Calculated properties

1. Σ51 (117)[1-10] symmetric tilt grain boundary in bcc Mo: PBEsol (remark: the same calculation in r2SCAN missed its lab check) E_GB 2.089 J/m^2
2. the gas-phase dissociation HNSi⁻ → SiN⁻ + H, parent molecule: iminosilylene: ωB97M-V//ωB97X-D3(BJ) (remark: not checked against measurements; more diffuse functions might bind the anion more; the ion is at best metastable) ΔE_diss(0 K) 2.35 eV
3. gas-phase reaction GeCl4(PH3) → GeCl4 + PH3: r2SCAN-D4//PBE0-D3(BJ) (remark: not checked against measurements; a ligand is only loosely held) bond-breaking enthalpy at 298 K 2.4 kJ/mol
4. ZrO₂ (Pca2₁), in-plane cell vectors of the polar phase's (001) plane scaled by -2% biaxial strain, own orientation of lowest energy: r2SCAN+rVV10 (remark: not checked against measurements) shortest lattice parameter of the pseudocubic cell 4.960 Å, pseudocubic lattice parameter b_pc, with a_pc ≤ b_pc ≤ c_pc 5.165 Å, length of the longest pseudocubic cell edge 5.288 Å
5. Cl atom elimination from MoH₂Cl upon gas-phase electron capture to leave the MoH₂⁻ anion: PBE0-D3(BJ)//ωB97X-D3(BJ) (remark: not checked against measurements) thermochemical onset at 0 K 2.92 eV
6. aqueous half-reaction [RuF2(OH)3(H2O)]⁻ + e⁻ ⇌ [RuF2(OH)3(H2O)]²⁻: ωB97M-V/C-PCM//B3LYP-D4 with no outer waters and a literature proton hydration energy (remark: the same calculation in ωB97M-V/SMD missed its lab check) standard reduction potential vs. SHE -0.39 V
7. aqueous reaction H3PO4 + Ga(OH)2(OGa(OH)2(H2O))(H2O) → P(O)(OH)2(OGa(OH)2(H2O)) + Ga(OH)3(H2O), non-ionized species at 1 mol·L⁻¹ in pure water, solvent not modeled explicitly: ωB97M-V/SMD//B3LYP-D4 (remark: checked against only a few measurements) free-energy change ΔG from reactants to products at 25 °C 1.1 kJ/mol, reaction electronic energy -0.1 kJ/mol
8. Sb-doped Ge (Fd-3m, 6.8×10²⁰ cm⁻³, 1.56 at.% substitutional Sb), periodic charge-neutral doping, pristine r2SCAN lattice constants: r2SCAN (remark: rough, as the carriers share unlike valleys) mean stress-free linear lattice strain 0.424 %, dopant lattice expansion coefficient β = (Δa/a)/N 6.21 Å³
9. SiO₂ on (111) silicon, Si atom (bonded to 1 H at 1.52 Å, 1 O at 1.69 Å and 3 Si at 2.36 to 2.49 Å; bonded to the added H; 0.4 Å into the Si from the interface) at interstitial H (charge -1; 0.6 Å into the amorphous SiO2 from the interface) in a stack: HSE06 ΔSCF (remark: atoms' shifts narrowly missed their lab check; one small model of the interface; a lower structure may be missing; the frozen core made Si's shifts 12% too large in test molecules) Si 2p binding energy shift with respect to the average in the interior of defect-free silicon 0.05 eV
10. InP (space group F4̄3m), [111] tensile deformation with full transverse and shear relaxation: r2SCAN energy relative to the unstrained structure at 15% tensile strain 171.9 meV/atom, energy relative to the unstrained structure at 16.4% tensile strain 198.9 meV/atom, energy relative to the unstrained structure at 17.5% tensile strain 220.4 meV/atom, energy relative to the unstrained structure at 18.8% tensile strain 244.3 meV/atom, energy relative to the unstrained structure at 20% tensile strain 267.2 meV/atom
11. gaseous WOI2, 10 Pa in 100 Pa of N2: unimolecular rate theory on ωB97M-V//PBE0-D3(BJ) (remark: this method missed its lab check on main-group rates) log10(k_max / s⁻¹) for total one-step unimolecular decomposition at 100 °C, with k_max an upper bound -29.5, log10(k_max / s⁻¹) for total one-step unimolecular decomposition at 200 °C, with k_max an upper bound -20.7, log10(k_max / s⁻¹) for total one-step unimolecular decomposition at 300 °C, with k_max an upper bound -15.1, log10(k_max / s⁻¹) for total one-step unimolecular decomposition at 400 °C, with k_max an upper bound -11.1
12. amorphous In-Zn oxide (In:Zn = 1:5), Zn atom (bonded to 4 O; 2.39 Å from the defect) at interstitial H (charge +1; as a hydroxyl; nearest metals Zn at 2.4 Å, In at 2.8 Å, Zn at 2.8 Å, Zn at 2.8 Å and In at 2.9 Å): r2SCAN (remark: not checked against measurements; a learned potential made the glass; includes a lasting rearrangement of the glass; without the cell's charged background, about 0.2 eV higher per unit of positive charge; with the core hole its sign may differ) Zn 1s binding energy shift in the initial-state approximation, relative to the Zn mean in the pristine film -0.03 eV, initial-state ΔBE(Zn 1s) vs. the same atom without the defect -0.14 eV
13. bare Cu(111) slab, reaction C4H10N* + H2 → BuNH2 + H* at a full inhibitor layer of butylamine (bound by BuNH2 → C4H10N* + ½ H2; 6.1 per nm²), lateral cell area: 1.48 nm²: r2SCAN+rVV10 (remark: this method missed its lab check on layers' densities and losses; a higher saddle may lie on the way; an unconfirmed saddle; the saddle may be that of another motion) transition-state energy relative to the separated reactants 0.69 eV, largest E_a from a path minimum 0.27 eV
14. cubic Y2O3 (space group Ia-3), vacancy of O, in its lowest form at each charge: r2SCAN (remark: the supercell may bias an open shell's anisotropy; not checked against measurements) lowest principal elastic dipole moment at charge +1 and E_F = E_v (positive sign: defect expands the lattice) -0.3 eV, elastic dipole tensor, middle principal component, q = +1, E_F at VBM, positive if the defect expands the lattice 1.1 eV, highest principal component of the elastic dipole tensor, P_max (charge state +1, Fermi level at the valence band maximum, positive for expansion of the host) 1.8 eV
15. bare W(110) slab, WCl5 adsorbed on a full inhibitor layer of acetic acid (bound by AcOH → C2H3O2* + ½ H2; 7.4 per nm²), less one molecule per cell,, surface cell area 1.48 nm², p = 10 Pa: transition-state theory on rev-vdW-DF2//r2SCAN+rVV10 (remark: not checked against measurements; each molecule is taken to wait as the bound ion; the adsorbed precursor is ionized, so this holds only at about one per cell; with estimated vibrations) lg θ_eq for molecular adsorption at 400 °C, with no reactions considered -4.7
16. 180-degree domain wall lying in (100) in ferroelectric Pca21 Hf₀.₅Zr₀.₅O₂, with the tetragonal pattern kept and the polar layers in register, cations ordered in planes that alternate along c, at -2% biaxial strain across the polar axis: r2SCAN+rVV10 (remark: not checked against measurements; the cell's two walls differ) domain-wall energy 293.5 mJ/m², barrier for the whole wall to move one step, with oxygen staying in its cation tetrahedron 77.0 mJ/m²
17. H₃PO₄ + SiH₂(GeH₃)₂ reaction yielding P(O)(OH)₂(OSiH₂GeH₃) + GeH₄ in water, non-ionized species at 1 mol·L⁻¹ in pure water, solvent not modeled explicitly: r2SCAN-D4/SMD//B3LYP-D4 (remark: checked against only a few measurements) free-energy change ΔG from reactants to products at 25 °C -48.4 kJ/mol
18. YZn₃ (space group Pnma), r2SCAN-relaxed structure, b < a < c: r2SCAN + spin-orbit coupling ρλ along the a axis at constant λ 16.6 ×10⁻¹⁶ Ω m², resistivity–mean free path product for transport along b, constant-λ approximation 14.1 ×10⁻¹⁶ Ω m², ρλ along the c axis at constant λ 24.7 ×10⁻¹⁶ Ω m², ratio λ/⟨σ⟩ of mean free path to direction-averaged conductivity (constant λ) 17.5 ×10⁻¹⁶ Ω m²
19. Be-doped monoclinic HfO₂ (P21/c) with Be on 9.38% of cation sites and charge-compensating vacancies on 4.69% of O sites, no applied stress, one SQS realization with cell contents Hf₂₉Be₃O₆₁: r2SCAN+rVV10 average Bader charge of Be 1.76 e, average Bader charge of Hf 2.71 e, average Bader charge of O -1.38 e
20. H:In₀.₅Ga₀.₅P(001)-2×2, reaction SiH4(g) + H* → SiH3* + H2(g) (exchange with a surface group; the molecule's H atom bonds to the surface group's H atom, and the rest of the molecule stays on the surface) at a surface P atom, one H per dimer, 1.28 nm² cell: ωB97M-V//r2SCAN+rVV10 (remark: not checked against measurements; one random arrangement of the alloy) E_ads before reaction (negative = bound) -0.34 eV, E(separated products) − E(separated reactants) 0.27 eV, reaction energy from separated reactants to adsorbed products, before desorption 0.17 eV, E_des of the gaseous product 0.10 eV
21. Si(111) surface with each outermost Si atom capped by one F atom, surface F atom (bonded to Si, and to Hf of the adsorbate; level with the adsorbate-free surface's top heavy atom) beside reacted HfCl4 (split into Cl3FHf (with F from the slab, on F) and Cl (on Si)), at a coverage of 0.87/nm²: r2SCAN ΔSCF on r2SCAN+rVV10 geometries (remark: its lab check passed, but had no case like this; an idealized termination; other products may be lower) F 1s BE (vs. E_vac of the adsorbate-free surface, one-point calibration to experiment) 692.52 eV
22. the reaction NH* → H* + N* on Si-terminated TiSi(210) (axes b < c < a): rev-vdW-DF2 (remark: not checked against measurements) energy of reaction with all species adsorbed separately 0.33 eV
23. low-density a-InGaZnO₄ (ρ = 4.75 g/cm³), O atom (of a hydroxyl; neighbours Zn at 1.90 Å (which has 4 O), In at 2.42 Å (5 O); H at 0.965 Å; 0.97 Å from the defect) at interstitial H (charge -1; as a hydroxyl; nearest metals Zn at 2.5 Å, In at 2.9 Å, Ga at 3.3 Å, Ga at 3.4 Å and Zn at 3.6 Å): r2SCAN (remark: not checked against measurements; a learned potential made the glass; it may ionize in a larger cell; metals trap two of the electrons, and in HSE06 such forms are almost never as stable as charge +1; without the cell's charged background, about 0.2 eV higher per unit of positive charge; with the core hole its sign may differ) O 1s binding energy shift in the initial-state approximation, relative to the O mean in the pristine film -0.28 eV, initial-state ΔBE(O 1s) vs. the same atom without the defect -0.18 eV
24. Si substituting for Al at the metastable form of the Σ5 (310)[001] symmetric tilt grain boundary in θ-CuAl2, substituting for Al 3.1 Å from the boundary plane, one solute atom per 0.91 nm²: r2SCAN (remark: not checked against measurements) segregation energy relative to a substitutional site in bulk CuAl₂ (negative = favorable segregation) -0.10 eV